Calculated properties

Task: estimate the LAK + Landauer transport result for interstitial C at the asymmetric 61.9° grain boundary (1 -5 5)/(-7 -1 1) (Σ17) in bcc Mo (site ranked 61 of 64 from the most stable by a learned potential, 0.71 solute atoms per nm²) (remark: the same calculation in r2SCAN missed its lab check on pure metals' clean boundaries).
Answer: change in specific resistance relative to the clean grain boundary 0.053 fΩ m², specific resistance 1.08 fΩ m², mean electron reflection probability for incidence from the (1 -5 5) grain 54.3 %, mean electron reflection probability for incidence from the (-7 -1 1) grain 57.0 % and Landauer conductance per unit cross-sectional area 0.5163 ×10¹⁵ S/m²

Task: estimate the r2SCAN + Landauer transport result for the B-doped (10-13)[1-210] symmetric tilt grain boundary in hcp Ru (interstitial occupancy, solute areal density of 1.5×10¹⁴ cm⁻²) (remark: this method missed its lab check on pure metals' clean boundaries; may not be converged).
Answer: change in specific resistance relative to the clean grain boundary 0.012 fΩ m², specific resistance 0.331 fΩ m², ⟨R⟩, average electron reflection probability 36.8 % and Landauer conductance per unit cross-sectional area 1.113 ×10¹⁵ S/m²